- Si$_{36}$O$_{75}$H$_6$ model of amorphous SiO$_2$ with a 1:6 OH-to-Si ratio, reaction Si-O + NH3 → Si-NH2 + H-O of one molecule with one Si-O bond, lowest-lying among such bonds considered: r2SCAN on r2SCAN+rVV10 geometries (remark: the same calculation in r2SCAN+rVV10 missed its lab check on reaction energies; the glass is a bond-switching model) reaction energy relative to the gas-phase molecule and the pristine glass (negative = exothermic) -0.17 eV
- clean (100) facet of MgO, etch step *OH + *OH → *O + H2O(g) (H2O forming from OH and a neighbouring OH; once the site has reacted with 2 HCl), 1.41 nm² surface cell: r2SCAN+rVV10 (remark: not checked against measurements; the initial surface may have a lower form) reaction energy (products separated) 1.77 eV, reaction energy (to the adsorbed products, before desorption) 1.83 eV